DFT results

[LAK on r2SCAN geometries] 4H-SiC (P63mc) with Zn on 2.78% of the C sites (1.3×10²¹ cm⁻³), periodic array of neutral dopants, site beside 4 Si (hexagonal), at the undoped r2SCAN lattice, site symmetry 3m, no spin-orbit coupling (remark: not checked against measurements; another form is close in energy, and other methods may prefer it): calculated mean energy of the lowest minority-spin Zn p level in the gap (above the valence band edge) = 1.50 eV, calculated bottom of the lowest minority-spin Zn p level in the gap (above the valence band edge) = 1.38 eV, calculated top of the lowest minority-spin Zn p level in the gap (above the valence band edge) = 1.54 eV, filling of the lowest minority-spin Zn p level in the gap = 100 %, share on Zn of the lowest minority-spin Zn p level in the gap = 29 %